First-principles data

1. gallium monoarsenide (GaAs) in F-43m, manganese on a gallium site at a coherent twin boundary (CTB) on (111), rotation-type twin, net charge -1, vs. the equivalent bulk site on whichever side of the polar fault is lower in energy: r2SCAN (VASP) (remark: not checked against measurements; uncertain by about 0.005 eV from the potential step across the fault) site energy at 1.2 Å from the fault center toward the anion face (hexagonal stacking) -0.021 eV, segregation energy in a cubic-stacked layer 2.0 Å from the fault centre towards the cation face 0.000 eV, segregation energy E_seg (negative if favorable) in locally cubic stacking, 4.5 Å from the fault center on the anion-face side -0.002 eV, segregation energy in a cubic-stacked layer 5.3 Å from the fault centre towards the cation face 0.003 eV
2. single He atom on suspended single-layer h-BN containing a double vacancy: transition-state theory on RPBE-D3(0) on r2SCAN+rVV10 geometries (remark: not checked against measurements; rough, by a factor of ten or more; no tunnelling) base-10 logarithm of the membrane-crossing rate per opening in s⁻¹ from the gas phase at 1 bar and 25 °C -28.1, base-10 logarithm of the membrane-crossing rate per opening in s⁻¹ from the gas phase at 1 bar and 400 °C -8.6
3. Si-doped 2H-WS2 (P63/mmc) with 2.08% of S sites substituted (7.7×10²⁰ cm⁻³), bulk layered compound, periodic impurities in the neutral charge state, lattice vectors from r2SCAN+rVV10 before doping, SOC off: LAK on r2SCAN+rVV10 geometries (remark: not checked against measurements) energy of the conduction valley at 0.25 along K→H above the CBM, undoped host 0.163 eV, Δ(E_valley − E_CBM) on doping for the conduction valley at fraction 0.25 from K toward H 0.027 eV
4. initially clean asymmetric-dimer Ge(100)-p(2×2) with F added to a coverage of 9.4 × 10¹⁴ atoms/cm², recoil ejection of GeF from the surface, Ge at z_top − 1.73 Å (z_top = highest atom), GeF kicked as one unit along the outward normal, bonded to the surface via 2 Ge-Ge and 2 Ge-F, A = 1.28 nm², T = 0 K, 5.927 eV recoil, single trajectory: r2SCAN molecular dynamics change in potential energy ΔU at t = 15.57 fs 0.97 eV, change in potential energy ΔU at t = 32.73 fs 2.36 eV, change in potential energy ΔU at t = 52.3 fs 2.96 eV, change in potential energy ΔU at t = 75.19 fs 3.13 eV, change in potential energy ΔU at t = 98.07 fs 3.47 eV, change in potential energy ΔU at t = 120.95 fs 3.70 eV
5. a free-standing (110) film of 4 cation layers cut from rutile (P42/mnm) TiO2, 2×1 cell, with 1 × (3 O replaced by 2 N) on each face per 38 Å² cell: r2SCAN+rVV10 (remark: not checked against measurements) layer-averaged cation Bader charge (cation layer 1 from the surface, mean of top and bottom) 2.20 e, layer-averaged cation Bader charge (cation layer 2 from the surface, mean of top and bottom) 2.33 e
6. Al-doped polar orthorhombic ZrO2 (Pca2₁) with Al on 12.5% of cation sites and charge-compensating vacancies on 3.12% of O sites, coherent with the (001) plane of the polar phase at 0% biaxial strain, in its own most stable orientation, one SQS supercell (Zr28Al4O62): LDA (remark: not checked against measurements; the best-oriented polar phase is strongly distorted) shortest pseudocubic lattice parameter 4.984 angstrom, length of the middle pseudocubic axis 4.992 angstrom, long-axis lattice parameter of the pseudocubic cell 5.170 angstrom
7. the first transition state in the aqueous oxidation of the Si-Si bond of SiF3-SiH3 (a cluster model of silicon) by H2SO5, 3 further explicit waters, etchant at 1 mol/L, its parts already together, multistep oxidation; at this point: Si-O forms and H transfer: B3LYP-D4/C-PCM length of the Si–Si bond to the leaving group 2.353 angstrom, magnitude of the imaginary wavenumber 390 1/cm, length of the forming Si–O bond 1.932 angstrom, angle between the incoming and leaving groups at the reaction center 86 °
8. the reaction Si3H8* → SiH3SiH2SiH2* + H* on Si-terminated C54-TiSi2(111) precovered with 1.7 C6H6 per nm², 1.82 nm² cell: RPBE//rev-vdW-DF2 (remark: the saddle is mainly another motion than the bond's breaking; the clean surface's cell may differ in width) ΔEa,app (covered − clean), with gas-phase reference states -0.14 eV
9. reaction HiPr-amd* → iPr-amd* + H* on Al/Cu-terminated η2-CuAl(001) (axes b < c < a), HiPr-amd: N,N'-diisopropylacetamidine, iPr-amd: N,N'-diisopropylacetamidinate: optB88-vdW//rev-vdW-DF2 (remark: not checked against measurements) reaction energy E_rxn, non-interacting separate adsorbates -0.46 eV
10. diffusion of the interstitial H along the coincidence interface of Al3Sc(111) with two sheets of graphene, matched at 3:16 surface cells, rotated by 30°, graphene strained by 1.8% and 1.8%: r2SCAN+rVV10 (remark: the same calculation in r2SCAN missed its lab check; an idealized interface) segregation energy relative to the same defect in bulk Al3Sc (negative = favourable) -1.23 eV
11. gaseous Co(SiH3)(CO)2, name: dicarbonyl(silyl)cobalt: binary-encounter-Bethe (BEB) theory on Hartree-Fock orbitals with an ωB97M-V threshold (remark: not checked against measurements; its ionization threshold is unsure; a ground state's spin is unsure) electron-impact ionization rate constant (Maxwellian EEDF, Te = 2 eV) 5.5e-16 m³/s, electron-impact ionization rate constant (Maxwellian EEDF, Te = 3 eV) 3.5e-15 m³/s, electron-impact ionization rate constant (Maxwellian EEDF, Te = 5 eV) 1.9e-14 m³/s
12. cubic Y2O3 in Ia-3, interstitial H next to interstitial O, charge 0, spin 1/2, about C1 symmetry, nucleus: O with 4 Y at 2.25 to 2.30 Å, 2.77 Å from the atom with the most spin: HSE (remark: this charge is never the stable one) net p-electron spin within the atom's projector augmented-wave sphere 0.028 electrons
13. dissociation of adsorbed N2H4 into adsorbed NH2NH and H on Ru(10-15) with 1.8 preadsorbed ethylbenzene molecules per nm², 1.69 nm² cell, PhEt: ethylbenzene: RPBE//rev-vdW-DF2 activation barrier relative to the adsorbed reactant 0.73 eV, transition-state energy relative to the separately adsorbed products 1.11 eV
14. gas-phase ligand exchange TiHCpCl2 + SiH4 → TiH2CpCl + SiH3Cl: transition-state theory with Eckart tunneling on PW6B95-D3(BJ)//ωB97X-D3(BJ) (remark: not checked against measurements) log10 of the high-pressure-limit rate constant (cm³ molecule⁻¹ s⁻¹) at 100 °C -25.9, log10 of the high-pressure-limit rate constant (cm³ molecule⁻¹ s⁻¹) at 200 °C -23.3, log10 of the high-pressure-limit rate constant (cm³ molecule⁻¹ s⁻¹) at 300 °C -21.6, log10 of the high-pressure-limit rate constant (cm³ molecule⁻¹ s⁻¹) at 400 °C -20.4
15. boron nitride (BN) in F-43m, Co_{B} defect, charge 0, spin 1, about Cs symmetry, nucleus: B with 4 N at 1.55 to 1.58 Å, 2.58 Å from the atom with the most spin, mean of 2 alike: DD-PBE0 on HSE06 geometries isotropic ¹¹B hyperfine coupling constant 0.62 MHz, axial part b of the boron-11 hyperfine tensor (where A∥ = a + 2b) 1.28 MHz, nuclear quadrupole coupling constant of ¹¹B -0.21 MHz, ∫(ρ↑ − ρ↓) dV over the atom's Voronoi cell 0.002 electrons
16. clean (100) facet of ZrN, ordered monolayer of the thiol C6H6S (R-SH → RS* + ½ H2, R = phenyl): optB88-vdW on rev-vdW-DF2 geometries (remark: this kind of calculation missed its lab check) grafting density σ with minimum energy per molecule (σ = 3.18, 3.82 or 4.77) 3.18 molecules/nm²